Calculated properties

vdW-DF2 gives Hf$_{2}$TaPtS$_{8}$ (space group P3m1) a density of states within about 0.4 eV of the Fermi level of 0.251 states/eV per atom.

r2SCAN predicts that BaCr$_{2}$O$_{5}$ (space group Pmmn) ([001] axis strained uniaxially by +1.5%) has a volume of 14 Å³ per atom.